HSE06 hybrid DFT run on WMo6 (I4/mmm, #139), Nb substituting for Mo (site 3 of 3), 16.7% Nb substitution finished: density of states within about 0.4 eV of the Fermi level = 0.376 states/eV per atom
HSE06 hybrid DFT run on YScPd (Pnma, #62), (001)-oriented surface, film thickness 8.3 Å finished: calculated band gap = 0.0 eV